First-principles data

Calculations on a Pb dopant on a W site in orthorhombic tungsten diphosphide (1 out of 12) with HSE06 hybrid DFT yield a substitution energy E_sub of 6.01 eV.
Calculations on a nanosheet of 2H-tantalum(IV) sulfide (space group P63/mmc) (N = 2 layers) with r2SCAN+D3(BJ) (remark: doubtful: the average over energy may be far from the value at the Fermi level itself, and can even change the other way) yield a D(E) averaged from about 0.2 eV below to about 0.2 eV above EF of 0.758 states/eV per atom.
Calculations on a Te dopant on an As site (next to 3 Al and 1 In) in In5Al3As2Sb6 (space group Pm) (1 out of 4) with r2SCAN meta-GGA (remark: doubtful) yield a substitution energy E_sub of 0.57 eV.
With DFT (PBEsol), we obtain for MgCdZnS3(0 1 0) (space group Imm2) (d_slab = 7.9 Å) an E_vac − E_VBM of 6.12 eV.
Calculations on an Ag dopant on a Pt site in A15 Mo3Pt (space group Pm-3n) (1 out of 8) with r2SCAN meta-GGA yield a D(E) averaged from about 0.4 eV below to about 0.4 eV above EF of 0.940 states/eV per atom.
With TASK, we obtain for a slab cut parallel to the (0001) plane of Au2Ag3 (roughly 12 Å in thickness, corresponding to a {111} face of the cubic parent) a D(E) averaged from about 0.2 eV below to about 0.2 eV above EF of 0.245 states/eV per atom.
Calculations on an Ag dopant on a Hg site in MgHgO2 (space group R-3m) (1 out of 13) with r2SCAN+rVV10 yield a M_tot per cell of 0.997 Bohr magnetons and a largest on-site spin moment of 0.234 Bohr magnetons.
Calculations on a Sn dopant on a W site in BaW4O12 (space group Im-3m) (1 out of 8) with HSE12s yield a D(E) averaged from about 0.4 eV below to about 0.4 eV above EF of 0.076 states/eV per atom.
With SOGGA, we obtain for neutral antisite Ni on the Co sublattice in Co8NiB2Si4 (space group I-42m) (30-site supercell, all Δμ = 0 relative to the elemental phases) (remark: doubtful: it includes the strain energy of another functional's geometry) an energy of formation of -0.03 eV.
With rVV10, we obtain for Ga4Se3S (space group C2/m) a formation energy of -0.60 eV per atom.
Calculations on MgYAlGe2(11-20) (space group P3m1) (d_slab = 8.5 Å) with DFT-LDA (remark: doubtful: it includes the strain energy of another functional's geometry) yield a surface energy of 1.14 J/m^2.
Calculations on CaZn2Sn2 (space group Fmmm) with MACE-MPA-0 (machine-learned potential) yield a B0 of 49 GPa.